{"formula": "monoclinic Bi1 S4 Sb1 Tl2", "sg": "C2/m, #12", "xc": "GGA-PBEsol", "VRH shear modulus G [GPa]": 25.29, "Young's modulus (Voigt–Reuss–Hill average) [GPa]": 64.57}
{"formula": "trigonal Te", "sg": "P3121", "case": "at 6 GPa", "xc": "DFT-LDA", "lowest zone-center optical phonon frequency (negative if imaginary) [cm-1]": 77.33}